DFT results

Ga₂Au₅V (Pmc2₁) was studied in DFT-r2SCAN, where its bulk modulus B equals 112 GPa.
Within DFT-r2SCAN, CoHfAs (Pnma) is found to have a bulk modulus B of 194 GPa.
ScIrInAl4 (P4/mmm) was studied in DFT-r2SCAN, where its bulk modulus B equals 109 GPa.
BeO (Cmc2₁) was studied in DFT-r2SCAN, where its bulk modulus B equals 221 GPa. Experiment gives BeO (wurtzite, P63mc) a bulk modulus of 220.1 GPa.
BaMn(CO3)2 (R-3c) was studied in DFT-r2SCAN, where its bulk modulus B equals 74 GPa.
ReBiO₄ (Cmcm) was studied in DFT-r2SCAN, where its bulk modulus B equals 148 GPa.
Hg₂O (P3₁21) was studied in r2SCAN+rVV10, where its bulk modulus B equals 44 GPa.
Tb3Nb2B10 (P6/mmm) was studied in DFT-PBE, where its bulk modulus B equals 207 GPa.
BeCu₂ (P4₁22) (spin-unpolarized) was studied in DFT-r2SCAN, where its bulk modulus B equals 147 GPa.
Within DFT-r2SCAN, Li₂SiO₃ (C2/m) is found to have a bulk modulus B of 151 GPa.
TaV4P5 (P-6m2) was studied in DFT-r2SCAN, where its bulk modulus B equals 182 GPa.
Within DFT-r2SCAN, Mg3Au (P63/mmc) is found to have a bulk modulus B of 64 GPa.